Calculations on NiPtCu8 (P4/m, no. 83) (-0.8% biaxial strain in the (001) plane) with PET-MAD-S 1.6 (machine-learned potential) yield an atomic volume of 11.7 Å³/atom.

With DFT (r2SCAN), we obtain for alpha-silicon nitride (+4.5% biaxial strain in the (11-20) plane) an elastic strain energy of 62.37 meV per atom and an avg. in-plane stress (+ = tension) of 20.41 GPa.

Calculations on SiGeCl4 (Pmn21) (+2% biaxial strain in the (100) plane) with DFT (LDA) yield an elastic strain energy of 1.522 meV per atom and an avg. in-plane stress (+ = tension) of 0.442 GPa.

Calculations on Cd6Zn2SSe7 (P3m1, no. 156) with hybrid DFT (HSE06) yield a formation enthalpy of -0.78 eV atom⁻¹.

With HSE12s, we obtain for Si3C (P-3m1, no. 164) (+3% uniaxial strain along [11-20], other dimensions held) a theoretical band gap of 0.00 eV.

With DFT (LDA), we obtain for MgHfIrAl (F-43m) a theoretical band gap of 0.95 eV.

Calculations on CaIrAl3 (I4mm, no. 107) with PET-OMat-S (machine-learned potential) yield an atomic volume of 19.9 Å³/atom.

Calculations on W2RuPt (P4/mmm, no. 123) with hybrid DFT (HSE06) (remark: doubtful) yield a near-Fermi-level density of states (DOS, window half-width ≈ 0.2 eV) of 0.328 states/eV per atom.

With hybrid DFT (HSE06), we obtain for TlHF2 (R-3m, no. 166) (+0.5% uniaxial strain along [0001]) a theoretical band gap of 4.86 eV.

With PBEsol+DMFT, we obtain for MnReAl10 (Imm2, no. 44) a theoretical band gap of 0.00 eV.

Calculations on CsInS2 (I-4m2, no. 119) with DD-r2SCANH yield a theoretical minimum direct band gap of 3.458 eV.

With HSE12s, we obtain for BaCa4Zn (P4/mmm, no. 123) a near-Fermi-level density of states (DOS, window half-width ≈ 0.4 eV) of 0.965 states/eV per atom.